DFT results

Mn2O3 (Pbcn) was studied in r2SCAN+U+rVV10, where its net spin moment equals 0.00 μ_B/atom. spinel Mg₂GeO₄ was studied in G0W0 from r2SCAN, before the exciton, where its calculated QP gap Eg (G₀W₀, no e–h interaction) equals 6.52 eV. PbAuI3 (R-3) was studied in r2SCAN+rVV10, where its shear elastic modulus equals 5 GPa and its modulus of elasticity equals 15 GPa. Within r2SCAN+rVV10, tetragonal NaTlS (P4/nmm) is found to have a crystal density of 5.79 g cm⁻³, a ΔE vs. competing phases of 59 meV atom⁻¹ and a cohesive energy of 2.97 eV/atom. Within DFT (r2SCAN), hexagonal LuPtP (P6̄m2) is found to have a calculated VBM–CBM gap of 0.00 eV. NaFeS2 (Pbca) was studied in DFT (r2SCAN), where its calculated minimum direct band gap equals 1.42 eV. high-pressure clinoenstatite (MgSiO3) (C2/c) was studied in hybrid DFT (HSE06), where its enthalpy of formation equals -2.92 eV/atom. As measured, MgSiO3 (enstatite (α1), Pbca) has a formation enthalpy of -1550 kJ/mol (298 K). hexagonal NdCuSi (P6₃/mmc) was studied in DFT (r2SCAN) (remark: 4f moments left out), where its net spin moment equals 0.00 μ_B/atom. HfIr (Cmcm) was studied in DFT (r2SCAN), where its volume per atom equals 17.8 A^3/atom. Nb2Mo2O11 (C2/m) was studied in DFT (r2SCAN), where its volume per atom equals 16.3 A^3/atom. NaAuO2 (C2/m) was studied in HSE06 with spin-orbit coupling, where its Eg,dir − Eg (HSE06+SOC) equals 0.41 eV and its SOC-induced band gap narrowing (HSE06) equals -0.06 eV. cubic YB₆ (Pm3̄m) was studied in DFT (r2SCAN), where its volume per atom equals 9.8 A^3/atom.